Simulation summary

## AlCu (space group C2/m, no. 12), random distribution of F on the Cu sublattice, 6.0 defects per 100 lattice sites, i.e. 12% of the Cu sublattice
PBEsol results
remark: many defects may have changed form on relaxing
typical distance from F to the nearest F: 3.51 Å
typical distance from F to the nearest Cu: 2.91 Å
typical distance from F to the nearest Al: 1.84 Å
typical distance from Cu to the nearest Cu: 2.53 Å
typical distance from Cu to the nearest Al: 2.46 Å
typical distance from Al to the nearest Al: 2.80 Å

## ZrN (space group Fm-3m, no. 225), random distribution of F on the N sublattice, 2.9 defects per 100 lattice sites, i.e. 6% of the N sublattice
PBEsol results
typical distance from F to the nearest F: 4.87 Å
typical distance from F to the nearest N: 3.14 Å
typical distance from F to the nearest Zr: 2.40 Å
typical distance from N to the nearest N: 3.20 Å
typical distance from N to the nearest Zr: 2.27 Å
typical distance from Zr to the nearest Zr: 3.12 Å